| Compound | Space group | Case | Functional | Remark | Result |
|---|---|---|---|---|---|
| CsSnGaF6 | P1, #1 | -3.6% uniaxial strain along [001], other dimensions held | HSE06 hybrid DFT | doubtful: this method may have relaxed the cell to another structure than the given one | calculated smallest direct gap 6.083 eV |
| NbV2Au3 | P4/mmm, #123 | on the lattice of NbV2Rh3 | rVV10 | - | density of states within about 0.2 eV of the Fermi level 0.993 states/eV per atom |
| B3 ZnO | - | +2.4% uniaxial strain along [001], other dimensions held | rSCAN | - | energy relative to the unstrained cell 3.792 meV/atom; uniaxial stress, positive in tension 3.987 GPa |
| Si3Ge2Sn | I-4m2, #119 | - | DFT-LDA | doubtful: it includes the strain energy of another functional's geometry | energy of formation 0.07 eV/atom |
| Ca3STe2 | I4/mmm, #139 | - | HSE06 hybrid DFT | - | calculated smallest direct gap 2.608 eV; hole mass (harmonic mean over directions) 0.352 m_e |
| Ti2VSn | Ama2, #40 | - | MACE-MPA-0 (machine-learned potential) | - | shear modulus (Hill average) 42.68 GPa; Young's modulus (Hill average) 114.0 GPa; Poisson's ratio (Hill average) 0.335; longitudinal speed of sound in a polycrystal 5.132 km/s; transverse speed of sound in a polycrystal 2.555 km/s; elastic Debye temperature 332.9 K |
| Cd2HgTe3 | Cmc21 | - | r2SCAN meta-GGA | - | lowest optical phonon at the zone centre (negative if imaginary) 21.80 cm⁻¹; mean lattice thermal conductivity at 300 K 1.250 W/(m K); mean lattice thermal conductivity at 300 K with a single isotope of each element 1.253 W/(m K) |
| Mg2SnPbS2Se2 | Cm, #8 | - | HSE06 hybrid DFT | - | calculated smallest direct gap 1.964 eV |
| ordered In0.4Al0.6P0.2As0.8 | I-4m2, #119 | - | r2SCAN meta-GGA | - | energy of formation -0.53 eV/atom |
| Ca3In6BiSb2 | C2/m, #12 | - | PET-OMat-S (machine-learned potential) | - | bulk modulus 37 GPa |
| VZn7 | Fm-3m, #225 | - | DFT (PBEsol) | - | bulk modulus 110 GPa |
| Mg3NiO4 | Pm-3m, #221 | - | DFT (PBEsol) | - | volume 9.1 Å³/atom |